Calculated properties

Crystal, Symmetry, Case, Method, Remark, Result
PbCl₂, -, two-dimensional (2D) nanosheet, PBEsol, without LO-TO splitting, top optical phonon 186 cm-1
AlBN₂, "P3m1, trigonal", -2.4% biaxial strain in the (0001) plane, PBE, -, "energy relative to the unstrained cell 17.22 meV/atom; mean in-plane stress, positive in tension -14.27 GPa"